Simulation summary

* orthorhombic Al2CoTi in Pmn2_1: PET-OMat-S (machine-learned potential) bulk modulus 127 GPa
* GaP in R-3m, at 12 GPa: revPBE+D3(BJ) calculated smallest direct gap 1.385 eV [lab value: GaP (zincblende, F-43m) at ambient pressure: smallest direct gap = 2.78 eV (300 K)]
* monoclinic AlGaIn2Sb4 in Cm: PET-MAD-S 1.6+D3(BJ) (machine-learned potential) bulk modulus 47 GPa
* Al2S3 in Cc: PBE0@PBE calculated smallest direct gap 4.772 eV [lab value: Al2S3 (P61): band gap = 4.1 eV]